[DFT-HSE06] HfO2 (Pca21), C on O's site next to Ti on Hf's site, charge +1, spin 1/2, on the O site with 3 Hf at a mean 2.10 Å, about C1 symmetry, nucleus: Hf with 7 O at 2.09 to 2.27 Å, 3.11 Å from the atom with the most spin (remark: hardly checked against measurements for such a metal; this charge is never the stable one; the electron may be partly the host's own; the isotropic part lacks core polarization): ¹⁷⁷Hf isotropic hyperfine parameter a_iso = 19.0 MHz, dipolar ¹⁷⁷Hf hyperfine coupling constant T (A∥ = a_iso + 2T) = 1.44 MHz